DFT results

Ba2BiNbO6 (R-3, No. 148) was studied in r2SCAN, where its effective mass of electrons equals 0.63 m_e.
AlCaCu2Ga (Imm2, No. 44) was studied in r2SCAN, where its spectral position of the reflectivity minimum equals 450 nm and its reflectivity at the dip wavelength equals 43 %.